First-principles data

BaIrBe2 intermetallic in P6/mmm / r²SCAN / calculated density 6.99 g/cm3 / crystal binding energy relative to isolated atoms 4.40 eV per atom / electronic density of states at the Fermi level N(E_F) 0.58 per eV per atom
sodium lutetium telluride NaLuTe2 in R-3m / an optimally tuned hybrid with spin-orbit coupling / computed E_gap 2.09 eV
LaYCoRu3 intermetallic in P-3m1, (0001)-oriented surface, spin-unpolarized / GGA-PBE / work function Φ 2.31 eV
HfTeO4 in P21/c / r²SCAN+D4 / magnetization M 0.00 Bohr magnetons per atom